Calculated properties

CH3CHI on Ru(0001) with 5.9 preadsorbed CH3 per nm², 1.02 nm² cell
functional: r2SCAN+rVV10//rev-vdW-DF2
remark: the same calculation in rev-vdW-DF2 missed its lab check on clean surfaces; an adsorbed state may be short-lived
formation energy E_f with respect to gaseous CH4, HI and H2: 1.20 eV
ΔE_ads relative to the clean surface (positive = weaker adsorption): -0.73 eV

O interstitial near the interfaces of a Hf0.5Zr0.5O2/SiO2/Si(001) gate stack, 1.9 Å into the amorphous Hf0.5Zr0.5O2 from interface 3, the second interface of SiO2 with Hf0.5Zr0.5O2, bonded to 1 Hf + 1 O + 1 Zr at charge 0, bonded to 1 Hf + 1 Zr at charge -2, Fermi level at the VBM of Si, against O2 molecules
functional: r2SCAN
remark: one site in one model; not converged with the cell's size; not checked against measurements
ΔE_f, charge state 0: 0.61 eV

further O atom added to Rh(211) with an existing O coverage of 5.6 atoms nm⁻², 1.78 nm² cell
functional: r2SCAN+rVV10//rev-vdW-DF2
remark: the same calculation in rev-vdW-DF2 missed its lab check on clean surfaces; the layer rearranges into a higher form than its reference, and a lower one may exist; the slab's lower magnetic state isn't used
formation energy with H2O(g) and H2(g) as reference states: 0.80 eV

CCCHCHO adsorbed on Ir(100)
functional: RPBE//rev-vdW-DF2
remark: the same calculation in rev-vdW-DF2 missed its lab check
formation energy E_f with respect to gaseous CH4, H2O and H2: 5.91 eV

atomic H adsorbed on Si-terminated Mo3Si(110) precovered with 5.9 I per nm², 1.35 nm² cell
functional: r2SCAN+rVV10//rev-vdW-DF2
remark: the same calculation in rev-vdW-DF2 missed its lab check on clean surfaces
energy of formation from H2(g): -0.08 eV
ΔE_ads relative to the clean surface (positive = weaker adsorption): 0.06 eV

O_i near the amorphous SiO2/amorphous InGaZnO4 interface, model 2, 4.0 Å into the amorphous InGaZnO4 from interface 2, bonded to 2 In + 1 Zn at charge +2, bonded to 2 In + 1 Zn at charge -2, Fermi level at the VBM of amorphous InGaZnO4, against O2 molecules
functional: HISS
remark: one site in one model; the defect moves or rebonds away from this site; not converged with the cell's size; not checked against measurements
ΔE_f, charge state -2: 5.27 eV

atomic H adsorbed on Al-terminated θ-CuAl2(001) precovered with 13.7 H per nm², 1.83 nm² cell
functional: optB88-vdW//rev-vdW-DF2
remark: the same calculation in rev-vdW-DF2 missed its lab check on clean surfaces; the surface itself rearranges; may include a further rebuilding of the surface
energy of formation from H2(g): -0.15 eV

Si vacancy near the interface of a SiO2 layer on 4H-SiC(1-100), 1.1 Å into the 4H-SiC from interface 2, at a site bonded to 3 C + 1 O, Fermi level at the VBM of 4H-SiC, against Si
functional: HSE06
remark: one site in one model; the defect moves or rebonds away from this site; not checked against measurements
ΔE_f, charge state +2: 4.58 eV
ΔE_f, charge state +1: 5.94 eV
ΔE_f, charge state 0: 7.74 eV

Hf(NH3)I(ads) on HfN(100) with Hf/N termination
functional: rev-vdW-DF2
remark: this method missed its lab check
formation energy (reference phases: Hf(s), HI(g), NH3(g), H2(g)): -1.98 eV